Calculated properties

At the r²SCAN level, TaV5C4 in C2/m shows a formation energy of -0.6 eV per atom.
At the r²SCAN level, the (11-20) rhombohedral CdInSbSe surface in R3m, rhombohedral (11.2 Å thick) shows an electron affinity of 4.0 eV.
According to HISS, rhombohedral Ti2CSb in R-3m, rhombohedral has a density of states within about 0.2 eV of the Fermi level of 0.639 states/eV per atom and a mean Fermi velocity of 4.867 10⁵ m/s.
According to r²SCAN, orthorhombic Ta13W3 in Amm2, orthorhombic has a density of states within about 0.4 eV of the Fermi level of 1.095 states/eV per atom.
According to r²SCAN+SOC, the (11-20) hexagonal NbCu2 surface in P6/mmm, hexagonal (10.6 Å thick) has a density of states within about 0.2 eV of the Fermi level of 0.735 states/eV per atom.
At the vdW-DF-cx level, the (100) monoclinic ordered YSc1.5Ga0.5N3 surface in C2/m, monoclinic (20.6 Å thick) shows a calculated band gap of 0.3 eV.
At the LDA level, Ni incorporated on the Ag sublattice (Ni_Ag) in tetragonal CsAgO in I4/mmm, tetragonal (1 out of 12) (remark: doubtful: it includes the strain energy of another functional's geometry) shows a substitution energy of 0.0 eV.
At the PBEsol level, a neutral Au vacancy (V_Au) (next to 6 Ag and 6 Au) in monoclinic Au5Ag6Ga in C2/m, monoclinic (36-atom supercell) shows a density of states within about 0.4 eV of the Fermi level of 0.297 states/eV per atom.
At the r²SCAN+SOC level, the (100) orthorhombic AgNbSe3 surface in Cmcm, orthorhombic (5.2 Å thick) shows a work function of 5.5 eV.
According to r²SCAN, a neutral Mg vacancy (V_Mg) (site 2 of 2) in monoclinic Mg2Sc3GaO8 in Cm, monoclinic (28-atom supercell) has a net spin moment of the cell of 2 μB and a largest spin moment on one atom of 0.631 μB.
At the PBEsol level, Rb3BAs2 in C2/c shows a formation energy of -0.3 eV per atom.
According to LDA, Pb substituting for Sc in ScF3 in Pm-3m (1 in 8) has a net spin moment of the cell of 0.926 μB and a largest spin moment on one atom of 0.613 μB.
According to WC, tetragonal Nb4Fe2NiPtSn4 in I-4, tetragonal has a calculated band gap of 0.5 eV.
According to MACE-MPA-0 (machine-learned potential), the (110) surface of Hf2ZrC3 in I4/mmm (4.6 Å film) has a surface energy of 2.0 J/m².
According to PBEsol+D3(BJ), neutral interstitial In (In_i) in rhombohedral In4Al3PAs6 in R3m, rhombohedral (42-atom supercell, referenced to the pure elements) (remark: doubtful: it includes the strain energy of another functional's geometry) has a formation energy of 2.5 eV.
At the r²SCAN level, orthorhombic Ti2NbPt3 in Imma, orthorhombic shows a magnetic moment of 0.2 μB per atom.